Simulation summary

Crystal, Symmetry, Case, Theory, Result
InPd2, "Pnma, #62", "Pt-for-Pd substitution (site 1 of 2), 1/16 substitution", r2SCAN+rVV10, density of states N(E) averaged over approximately E_F ± 0.4 eV 0.363 states/eV per atom
TiPd2Sn, I4/mmm, "(100) surface, 6.4 Å film", TM, density of states N(E) averaged over approximately E_F ± 0.2 eV 1.102 states/eV per atom
CoMg2Sc2, "I4/mmm, #139", -, r²SCAN, net magnetization 0.22 Bohr magnetons per atom
Cr2Mg2O7, "C2/m, #12", -, LDA+U+SOC, theoretical bandgap energy 0.31 eV